Crystal  Space group  Method  Highest polar longitudinal optical phonon frequency [cm^-1]
InCrSe3  Pnma  r2SCAN+rVV10 and PBEsol+U  280
CrNbF6  P-1  r2SCAN+U and HSE06  684
BaY2Si2O7F2  P-1  r2SCAN meta-GGA  1080
Ba3Sc2F12  P4/mbm  r2SCAN meta-GGA  533
ordered Cd0.5Zn0.5Se0.5S0.5  P3m1  r2SCAN meta-GGA  330
IrSbP  P21/c  r2SCAN meta-GGA  429
AgMn(PO4)2  C2/m  r2SCAN+U and HSE06  1159
KIn(C2O4)2·4H2O  I41/a  r2SCAN and r2SCAN+rVV10  3671